Calculated properties

According to r2SCAN meta-GGA, cubic ScAg2Zn (#216) has an occupation n_3d per Sc atom of 2.1, an E_F-referenced center of mass of the occupied Sc 3d partial DOS of -1.78 eV, an occupation n_4d per Ag atom of 9.8, an E_F-referenced center of mass of the occupied Ag 4d partial DOS of -5.06 eV, an occupation n_3d per Zn atom of 10 and an E_F-referenced center of mass of the occupied Zn 3d partial DOS of -7.45 eV.
According to r2SCAN meta-GGA, tetragonal TaNbMo (#107) has a ΔE_f of -0.1 eV per atom.
According to r2SCAN+U+rVV10, KAg2VBr6 (P1) has an electron effective mass of 4.00 m₀.
According to r2SCAN meta-GGA, monoclinic Na2Li3AuO4 (#12) has an electron DOS effective mass of 2.0 m₀, an effective density of states in the conduction band at room temperature of 7.3e+19 cm⁻³, an energy separation to the next conduction band of 1.34 eV, an effective mass of holes of 3.0 m₀, a m_h* (DOS) of 3.3 m₀ and an effective valence band density of states (300 K) of 1.5e+20 cm⁻³.
At the r2SCAN meta-GGA level, LaZrIn6 (P4/mmm) shows a DOS at the Fermi level of 0.36 per eV per atom.
According to r2SCAN meta-GGA, tetragonal DyCr2Si2 (#139) has a real permittivity ε′ at 633 nm of 13 and an absorptive part ε_2 of the complex permittivity for 633 nm light of 28.
At the r2SCAN meta-GGA level, orthorhombic Ni2IrCu (#65) shows a saturation magnetisation μ_0M_s of 0.32 T and a spin polarization ratio at the Fermi level of -43 %.
According to r2SCAN meta-GGA, tetragonal Y3HfGa12 (#123) has a DOS at the Fermi level of 0.36 per eV per atom.
At the r2SCAN+rVV10 level, triclinic C14H13IN2PdS (#2) shows an electron DOS effective mass of 8.7 m₀, an effective density of states in the conduction band at room temperature of 6.4e+20 cm⁻³, an energy separation to the next conduction band of 0.07 eV, an effective mass of holes of 7.2 m₀, a m_h* (DOS) of 6.7 m₀ and an effective valence band density of states (300 K) of 4.3e+20 cm⁻³.
At the r2SCAN meta-GGA level, hexagonal Zr3Ni2PtAl3 (#189) shows a Zr 4d partial density of states at the Fermi level per eV per Zr atom of 1.08, a Ni 3d partial density of states at the Fermi level per eV per Ni atom of 0.59, a Pt 5d partial density of states at the Fermi level per eV per Pt atom of 0.17 and an Al 3p partial density of states at the Fermi level per eV per Al atom of 0.50.
According to r2SCAN+rVV10, tetragonal BaMn2Bi2 (#139) has an occupation n_6p per Bi atom of 4.5 and an occupied Bi 6p band centre relative to the VBM of -2.45 eV.
At the r2SCAN meta-GGA level, tetragonal ScCoGe (#129) shows a Sc 3d partial density of states at the Fermi level per eV per Sc atom of 0.50, a Co 3d partial density of states at the Fermi level per eV per Co atom of 0.26, a Ge 4s partial density of states at the Fermi level per eV per Ge atom of 0.008 and a Ge 4p partial density of states at the Fermi level per eV per Ge atom of 0.19.
According to r2SCAN meta-GGA, tetragonal RuRh6Pt (#123) has an imaginary part of the interband dielectric function at 0.5 eV of 222, an imaginary part of the interband dielectric function at 0.75 eV of 116, an imaginary part of the interband dielectric function at 1 eV of 69, an imaginary part of the interband dielectric function at 1.25 eV of 54, an imaginary part of the interband dielectric function at 1.5 eV of 47 and an imaginary part of the interband dielectric function at 2 eV of 31.
At the r2SCAN meta-GGA level, cubic ZrNiRhIn (#216) shows a reflectivity at 450 nm of 48 %, a reflectivity at 550 nm of 46 %, a reflectivity at 633 nm of 38 % and a reflectivity at 650 nm of 39 %.
According to r2SCAN meta-GGA, rhombohedral Pd2Pt2Cu (#166) has a worst-axis ρ_0λ of 9.59 ×10⁻¹⁶ Ω m².
According to r2SCAN meta-GGA, hexagonal ZrRhGe (#189) has an imaginary part of the interband dielectric function at 3 eV of 23 and an imaginary part of the interband dielectric function at 5 eV of 13.
According to r2SCAN+U, cubic Rb2MgVF6 (#225) has a vanadium site moment of 2.30 μB.
According to r2SCAN meta-GGA, MgAl2 (I41/amd) has a nearest-neighbour spacing d(Al–Al) of 2.90 Å and a Mg–Al nearest-neighbor distance of 2.90 Å.
According to r2SCAN meta-GGA, rhombohedral BaGe(BO3)2 (#148) has an E_above_hull of 30 meV per atom, a cohesion energy of 6.11 eV per atom and a density ρ of 4.63 g/cm3.
According to r2SCAN meta-GGA, cubic La6In2O (#225) has a La–O nearest-neighbor distance of 2.53 Å and a La–In nearest-neighbor distance of 3.63 Å.
At the r2SCAN meta-GGA level, monoclinic Bi2CdGeO6 (#14) shows a V_zz(Cd) of -8.42 ×10²¹ V/m², a quadrupole asymmetry parameter for cadmium of 0.41, a V_zz(Ge) of 2.93 ×10²¹ V/m², a quadrupole asymmetry parameter for germanium of 0.90, a magnitude of C_Q(Ge) of 13.9 MHz and a position of the highest-frequency peak in the germanium NQR spectrum of 2.16 MHz.
According to r2SCAN meta-GGA, Li3YbSb2 (P-3m1) has an ω_p of 2.19 eV, a root-mean-square Fermi velocity of 2.12 ×10⁵ m/s, a resistivity–mean free path product (ρλ) of 31.6 ×10⁻¹⁶ Ω m², a ħω_p,min of 1.63 eV, a highest plasma frequency ω_p in any direction of 2.42 eV and a figure of merit ρλ along the optimal transport axis of 28.9 ×10⁻¹⁶ Ω m².
According to r2SCAN meta-GGA, tetragonal Y2AgAu3Zn4 (#115) has a V_zz(Y) of 5.58 ×10²¹ V/m² and a quadrupole asymmetry parameter for yttrium of 0.09.
At the r2SCAN meta-GGA level, orthorhombic CaSc5Pd6 (#65) shows an unscreened Drude plasma energy of 5.66 eV, a lowest unscreened intraband plasma energy over electric-field directions of 5.32 eV, an energy of the lowest plasmon mode of 10.72 eV, a −Re(ε)/Im(ε) at a wavelength of 633 nm of 0.93, a total solar absorptance of an opaque surface of 36 % and a daylight transmission at 10 nm thickness of 54 %.